Computed values

## reaction IrH(PF3)4(g) + SiH2Cl2(g) → IrSi(s) + 4 PF3(g) + 1/2 H2(g) + 2 HCl(g)
rev-vdW-DF2 results
remark: this method missed its lab check, putting depositions too far uphill
ΔE_elec of reaction: 2.07 eV
reaction free energy at 200 °C with each gas at 1 bar: -1.42 eV
reaction free energy at 300 °C with each gas at 1 bar: -2.07 eV
reaction free energy at 400 °C with each gas at 1 bar: -2.72 eV

## the reaction Ir(EtCp)(CO)2(g) + 1/4 O2(g) → Ir(s) + cyclo[C(CHCH3)CHCHCHCH](g) + 2 CO(g) + 1/2 H2O(g)
optB88-vdW//rev-vdW-DF2 results
remark: this method missed its lab check, putting depositions too far uphill
ΔE_elec of reaction: 1.09 eV
reaction free energy at 200 °C with each gas at 1 bar: -0.72 eV
reaction free energy at 300 °C with each gas at 1 bar: -1.06 eV
reaction free energy at 400 °C with each gas at 1 bar: -1.40 eV